First-principles data

formula & symmetry & system & theory & result \\
\hline
MgBe4SSe4 & R3m, no. 160 & - & DFT (r2SCAN) & volume per atom 18 Å^3/atom \\
C4H10N12O8 & C2/c, no. 15 & at 1.5 gigapascals & GW (G0W0 from r2SCAN) & calculated bandgap energy 5.9 eV \\